Calculated properties

Crystal  Case  Theory  Remark  log10 of the reactive sticking coefficient at 300 °C, neglecting site blocking by the layer
reaction chd* → cyclo[CH2CHCHCHCHCH]* + H* on Ru(0001) precovered with 1.3 dmpd per nm²  1.59 nm² cell, chd: 1,3-cyclohexadiene, dmpd: 2,4-dimethylpentadienyl  harmonic transition-state theory on rev-vdW-DF2  this method missed its lab check on clean surfaces' barriers; any barrier to entering the layer is left out; may be too fast, as any rise to the separated fragments isn't counted  0.0